Compound & Space group & Method & Result \\
\hline
ScBiSb2Se2Te4 & Pm, No. 6 & r2SCAN+D3(BJ) & atomic volume 30.9 A^3/atom \\
BaPdGe3 & I4mm & HSE06 & DOS within ~0.2 eV of E_F 0.324 states/eV per atom \\